compound  symmetry  method  result  expt.
filled skutterudite Fe4LaSb12  -  r2SCAN+D4  spin moment of iron 1.04 Bohr magnetons  -
Ta4AlC3  P63/mmc  r2SCANh  compression modulus 255 GPa  bulk modulus = 260 GPa